Calculated properties

crystal  symmetry  system  experiment  theory  remark  calculated band gap [eV]
Pb3Sn2SeTe4  R-3m  (11-20)-plane biaxial strain: +1.6%  -  DFT (PBEsol)  doubtful: the gap is so narrow that the bands may be crossed or inverted  0.10
TiMoCN  I-4m2  -  -  HSE06 hybrid DFT  -  0.00
Rb2KTlCl4  P2/m  lattice parameters set to Rb2KTlBr4 values  -  RS-DDH  -  6.88
NbW2CN2  Cm  -  -  HSEsol  -  0.00
GaCl2Br  C2/m  -  -  sX-LDA  -  4.56
GaAuBi2  R3m  under 6 GPa  -  HSE06 hybrid DFT  -  0.00
VIr3  Pm-3m  -  -  WC  -  0.00
TaAu3  P4/mmm  -  -  HSE06 hybrid DFT  -  0.00
Ga6N2P2BiSb  P1  -  -  optB88-vdW  -  0.00
AlGeO3  P-31m  under 2.5 GPa  -  HSE06 hybrid DFT  -  5.26
Mg2GeO4  Fd-3m  -  Mg2GeO4 (spinel, Fd-3m): optical gap = 5.1 eV (film, spectroscopic ellipsometry)  sX-LDA  -  4.98
Ti2Ni  I4/mmm  (001)-plane biaxial strain: -1.2%  -  HISS  -  0.00